Simulation summary

crystal; space group; case; method; result
Hf9Pd11; I4/m; -; DFT-HSE06; density of states within about 0.4 eV of the Fermi level 0.469 states/eV per atom
copper(II) molybdate; Cmcm, #63; +2.4% axial strain in the [100] direction; GW (G0W0 from HSE06); calculated band gap 5.07 eV